Q: What does r²SCAN give for PtTl4 (Im-3m) (at 2 GPa)?
A: The density of states within about 0.2 eV of the Fermi level is 0.586 states/eV per atom.

Task: estimate the LDA result for a nanosheet of VNbO4.
Answer: density of states within about 0.2 eV of the Fermi level 0.613 states/eV per atom

Q: What does RPBE+D3 give for antifluorite Be2Si (biaxially strained by -1% in the (001) plane)?
A: The density of states within about 0.2 eV of the Fermi level is 0.134 states/eV per atom, the energy relative to the unstrained cell is 0.899 meV/atom and the mean in-plane stress, positive in tension is -1.263 GPa.

Task: estimate the rev-vdW-DF2 result for LaSbN2I2 (Pmm2) (remark: doubtful).
Answer: density of states within about 0.2 eV of the Fermi level 0.297 states/eV per atom